First-principles data

With RPBE on rescaled r2SCAN geometries, we obtain for decohesion at a (100) layer of sulfur atoms substituting for copper in copper (space group Fm-3m) (S coverage 3.92 atoms nm⁻² or 1 per 4 primitive 1×1 cells, no net cell charge, cleavage through a 1.79 Å interlayer gap) (remark: not checked against measurements) a change in the rigid work of separation per S atom (from the pure crystal's) of -1.13 eV, a peak traction (in rigid separation, estimated at r2SCAN's peak opening) of 13.6 GPa and a relative change in the peak traction (from the pure crystal's, estimated at r2SCAN's peak opening) of -25.4 %.